Q: What does r2SCAN give for Nb2RuPd6 in C2/m?
A: The imaginary part of the dielectric constant due to interband transitions at 3 eV is 23 and the imaginary part of the dielectric constant due to interband transitions at 5 eV is 7.9.

Task: estimate the HSE06 result for CoO2 in C2/m.
Answer: calculated direct band gap 1.12 eV

Q: What does HSE06 give for SnGeO4 in I41md?
A: The calculated direct band gap is 3.06 eV, the calculated band gap in the presence of spin-orbit coupling is 3.06 eV and the calculated min. direct gap (incl. SOC) is 3.06 eV.

Q: What does HSE06 give for Pu₂PON in P3m1, trigonal?
A: The calculated Eg is 0.11 eV.

Q: What does r2SCAN+rVV10 give for VSbSe3 in Pnma?
A: The occupied Se 4p band centre relative to the VBM is -3.13 eV.

Task: estimate the r2SCAN result for NdRu4Sb12 in Im-3.
Answer: neodymium electric field gradient (Vzz) 0.00 ×10²¹ V/m², ruthenium electric field gradient (Vzz) 5.86 ×10²¹ V/m², ηQ(Ru) 0.00, size of the Ru NMR quadrupolar coupling CQ 65.2 MHz, highest nuclear quadrupole resonance frequency of ruthenium 19.6 MHz and antimony electric field gradient (Vzz) -19.1 ×10²¹ V/m²

Q: What does r2SCAN give for L21 Ni₂TiIn?
A: The volume-normalised absorption cross-section of a small spherical particle in water over 400–700 nm is 9.8 μm²/μm³ and the volume-normalised absorption cross-section of a small spherical particle in water over 700–1350 nm is 6.5 μm²/μm³.

Q: What does r2SCAN give for Y₂RhIrB₂N₂ in P-4m2, tetragonal?
A: The Y 4d orbital occupancy per atom is 1.6, the Y 4d-band center vs. EF (occupied states) is -3.85 eV, the Rh 4d orbital occupancy per atom is 8.2, the Rh 4d-band center vs. EF (occupied states) is -3.24 eV, the Ir 5d orbital occupancy per atom is 7.9 and the Ir 5d-band center vs. EF (occupied states) is -3.47 eV.

Q: What does r2SCAN+U shifted to the HSE06 gap give for BaWF₅ in C2/c, monoclinic?
A: The refractive index along the b axis at 589 nm is 1.52, the n (λ = 589 nm, E at 3° to c) is 1.52 and the refractive index at 589 nm nearly normal to the bc plane is 1.53.

Q: What does r2SCAN+rVV10 give for NaCaScBr6 in P-31c?
A: The me* is 8.70 m₀.

Task: estimate the r2SCAN result for Ca₃CuAl₃Sn₂ in P-62m, hexagonal.
Answer: incompressibility 57 GPa

Q: What does r2SCAN give for Rh₄Zn₅Ge in C2/m, monoclinic?
A: The rigidity modulus is 59.5 GPa, the E is 160 GPa, the Poisson coefficient is 0.34, the theoretical density is 9.90 g/cm³, the bulk modulus −V(∂P/∂V) is 169 GPa and the universal elastic anisotropy index is 1.5.